Simulation summary

Formula	Space group	Case	Method	Remark	Hole effective mass mh* harmonically averaged over directions [m_e]
LaScAg2Cd2As4	#156	lattice parameters set to LaScAg2Cd2P4 values	PBEsol	doubtful: the gap is so narrow that the bands may be inverted	0.115
CaH2F4	#70	-	GLLB-SC	doubtful	2.329